1. AuCu3-type YbTl3, (100) surface plane: r²SCAN specific surface energy 0.61 J m-2
2. Hg2CdSe2S in Cmc21, no. 36: r²SCAN r2SCAN electron-phonon coupling constant λ at a doping of 0.05 holes per atom 0.156, logarithmic average frequency of the Eliashberg function α²F(ω) from r2SCAN with 0.05 doped holes per atom 5.5 meV, superconducting Tc from an anisotropic r2SCAN calculation at a hole concentration of 0.05 per atom 0.0 K, r2SCAN Tc for p-type doping of 0.05 holes per atom 0.0 K
3. huebnerite MnWO4: r2SCAN+U+rVV10 volumetric mass density 7.31 g/cc, ΔE vs. competing phases -106 meV per atom [experiment: density 7.2 g/cm³]
4. Bi3FeO7 in P21, no. 4: r2SCAN+U magnetization M 0.00 μB per atom
5. double perovskite LiLa2RuO6: Meep, on r2SCAN with the gap of HSE06 wire-grid polarizer extinction ratio at 365 nm 3.0 dB, optical transmission through the wire-grid polarizer (WGP) at 365 nm 90 %
6. SrLa2WO7 in P21/c: r²SCAN ΔEf -3.28 eV per atom
7. Ca3GdTe4 in Pmmm, no. 47: r²SCAN incompressibility 44 GPa
8. WFe2 Laves phase: r²SCAN calculated bandgap 0.00 eV
9. Fe3Co5 in P4/mmm, no. 123: r²SCAN volumetric mass density 8.49 g/cc, ΔE vs. competing phases 21 meV per atom, energy of cohesion 4.85 eV per atom, DOS(EF) 0.79 per eV per atom
10. Sc2SbTe in P63/mmc: r²SCAN volumetric mass density 5.51 g/cc, ΔE vs. competing phases -14 meV per atom, energy of cohesion 4.48 eV per atom, DOS(EF) 0.63 per eV per atom
11. Cr6O11 in P-1, no. 2: HSE06, harmonic harmonic ZPVE at the HSE06 level 80.4 meV per atom, lowest phonon frequency at cell-doubling wavevectors (HSE06, negative if imaginary) 77 cm⁻¹, upper limit of the phonon spectrum calculated with HSE06 774 cm⁻¹, HSE06 rms displacement of O along one axis at 0 K 0.0501 Å, ⟨F⟩_O (HSE06) 249 N/m, HSE06 rms displacement of O along one axis at 298 K 0.064 Å
12. RbSbS3 in P21, no. 4: r2SCAN+rVV10 incompressibility 19 GPa
13. La3GaO6 in Cmc21, no. 36: DD-RSH-CAM with spin-orbit coupling calculated bandgap 6.73 eV
14. KAlMo2O8 in P-3m1, no. 164: r2SCAN with independent particles and HSE06's gap Abbe number 31.8, spread in the absorption edge across light polarizations 0.10 eV, ion-clamped dielectric constant within the independent-particle approximation (IPA) 3.31, theoretical maximum solar cell efficiency for a film 500 nm thick 0.0 %, optical absorption coefficient α at 589 nm 0.00 per μm
15. Lu4Zr3O12 in P-1: HSE06 calculated bandgap 5.84 eV
16. LiSrSb in Pnma, no. 62: r2SCAN's bands fitted to HSE06's (with spin-orbit coupling) band gap used in the calculation (HSE06 with spin-orbit coupling) 0.98 eV
17. CuCo2(PO4)2 in P21/c, no. 14, temperature: 300: Boltzmann equation in PET-OMat, on a structure that the potential relaxed and DFT didn't MLIP-BTE average phonon linewidth normalized by frequency at 300 K 3.64 %, MLIP-BTE fraction of phonon thermal conductivity arising from intermode tunneling at 300 K 18.04 %, four-phonon scattering rate normalized to the total rate for heat-carrying phonons at 300 K (BTE with MLP force constants) 17.8 %, κ-weighted median phonon MFP (MLIP, BTE, 300 K) 12.8 nm
18. V2InC in P63/mmc, no. 194: r²SCAN ΔEf -0.44 eV per atom
19. Sr2MnWO6 in P21/c, no. 14: r2SCAN+U incompressibility 139 GPa
20. WSi in P4/nmm, no. 129: r2SCAN, for the best-conducting or the mean polarisation (remark: above a zero of ε1 at 1.02 eV that is too damped to count) lowest plasmon energy for the most conductive or the average polarisation 23.53 eV
21. Li2ZrTeO6 in R3, no. 146: r²SCAN magnetization M 0.00 μB per atom
22. HfSnO4 in P2/c, no. 13, temperature: 300, grain: 20: Boltzmann equation in r2SCAN orientation-averaged phonon thermal conductivity at 300 K from r²SCAN Boltzmann transport calculations 15.87 W/(m K), 300 K lattice thermal conductivity (LTC) in the lowest-κ direction from r2SCAN Boltzmann transport calculations 12.50 W/(m K), max/min LTC anisotropy at 300 K (DFT-r2SCAN + BTE) 1.50, average phonon broadening relative to mode frequency at 300 K from the BTE with the r2SCAN functional 1.10 %, wave-like tunneling fraction of the lattice thermal conductivity at 300 K from the Boltzmann transport equation with r2SCAN 2.00 %, average lattice thermal conductivity at 300 K for a grain size of 20 nm (r2SCAN) 5.25 W/(m K)
23. InSe3 in P1, no. 1: HSE06 calculated min. direct gap 1.55 eV
24. CsSO2F in Pnma, no. 62: r2SCAN's bands fitted to HSE06's (with spin-orbit coupling) band gap used in the calculation (HSE06 with spin-orbit coupling) 6.48 eV